Calculated properties

Crystal; Symmetry; System; Theory; Remark; Change of the net moment by a vacancy [μB]
YVO4; Cmcm; neutral O vacancy; r2SCAN; -; 0.00
AgIn5Se8; P-42m; neutral In vacancy; r2SCAN+rVV10; -; 0.00
GeTeSe; P2_1/m, No. 11; neutral germanium-site vacancy; r2SCAN+rVV10; -; 0.00
TmScB2O6; R-3, No. 148; neutral oxygen-site vacancy; r2SCAN; 4f moments left out; 0.00
manganese metatitanate-I; -; neutral oxygen-site vacancy; r2SCANh; -; 0.00
Ca5Co3Si4O16; P-1; neutral O vacancy; r2SCAN+U; -; 0.00
NiFe2O4; P4122; neutral Ni vacancy; r2SCAN+U; -; -4
CdFe2O9P2; Pnma, No. 62; neutral oxygen-site vacancy; r2SCAN+U; -; 0.00
Cd3MgSe4; P-43m, No. 215; neutral cadmium-site vacancy; r2SCAN+rVV10; -; 0.00
Ho3GaO6; Cmc21; neutral O vacancy; r2SCAN; 4f moments left out; 0.00
Ru2AlO6; P4_2/mnm, No. 136; neutral oxygen-site vacancy; r2SCAN; -; 0.27
Li2PdO2; Immm; neutral O vacancy; r2SCAN; -; 0.00
CdSb2O6; P-31m, No. 162; neutral oxygen-site vacancy; HSE06; -; 0.00
BeZnGe2N4; I-4, No. 82; neutral nitrogen-site vacancy; r2SCAN; -; 1
Mg2Mn3O7; P-1; neutral O vacancy; r2SCAN; -; 0.00
pyrochlore lutetium stannate; -; neutral oxygen-site vacancy; r2SCAN; -; 0.00